Computed values

At the rev-vdW-DF2//r2SCAN+rVV10 level, the reaction Me* → CH2* + H* (ligand's decomposition on a metal; following CH4 → Me* + H) on bare Al(111) facet (periodic surface cell, 1.10 nm²) (remark: not checked against measurements) shows a reaction energy of 0.90 eV.